DFT results

We ran DFT (r2SCAN) on In2Sc3Mg (P4/mmm) and found that its unit-cell parameter a is 3.572 angstrom, its length of lattice vector c is 10.55 angstrom, its mass density is 4.796 g cm⁻³, its mean nearest-neighbor separation is 3.066 angstrom and its closest atom–atom distance is 3.055 angstrom.

When Cu2RhSc3 (P-3m1) is calculated with DFT (r2SCAN), the unit-cell parameter a is 4.565 angstrom, the length of lattice vector c is 11.20 angstrom, the mass density is 5.997 g cm⁻³, the mean nearest-neighbor separation is 2.787 angstrom and the closest atom–atom distance is 2.780 angstrom.